First-principles data

According to rev-vdW-DF2, Ge$_4$SSe$_3$ (Pm, no. 6) (+1% strain along [010], no Poisson relaxation) has an energy relative to the unstrained cell of 0.536 meV/atom and a uniaxial stress, positive in tension of 0.865 GPa.

At the PET-OMat-S (machine-learned potential) level, HfWO5 (Pmn21) (+0.5% biaxial strain in the (010) plane) shows an energy relative to the unstrained cell of 0.857 meV/atom and a mean in-plane stress, positive in tension of 1.819 GPa.

According to PET-MAD-S 1.6 (machine-learned potential), SnGe$_2$N$_4$ (Imma, no. 74) ((001)-plane biaxial strain: +0.75%) has an energy relative to the unstrained cell of 1.351 meV/atom and a mean in-plane stress, positive in tension of 2.610 GPa.

At the PET-OMat-S (machine-learned potential) level, Na2SeO3 (P321) (+0.75% biaxial strain in the (0001) plane) shows an energy relative to the unstrained cell of 0.553 meV/atom and a mean in-plane stress, positive in tension of 0.756 GPa.

According to PET-MAD-S 1.6+D3(BJ) (machine-learned potential), α-cristobalite silicon(IV) oxide (+2.4% strain along [100], no Poisson relaxation) has an energy relative to the unstrained cell of 1.543 meV/atom and a uniaxial stress, positive in tension of 1.461 GPa.

At the PBEsol level, Ga$_7$AlP$_3$As$_5$ (Cm, no. 8) ((001)-plane biaxial strain: +0.8%) shows an energy relative to the unstrained cell of 1.010 meV/atom and a mean in-plane stress, positive in tension of 1.124 GPa.

At the LDA level, ZnCd2Hg3S3Te3 (Cm) (-0.5% biaxial strain in the (001) plane) shows an energy relative to the unstrained cell of 0.414 meV/atom and a mean in-plane stress, positive in tension of -0.480 GPa.

At the SevenNet-0 (machine-learned potential) level, Cu2ZnSnO4 (P-3m1) (-1.5% biaxial strain in the (0001) plane, other dimensions held) shows an energy relative to the unstrained cell of 3.984 meV/atom and a mean in-plane stress, positive in tension of -3.217 GPa.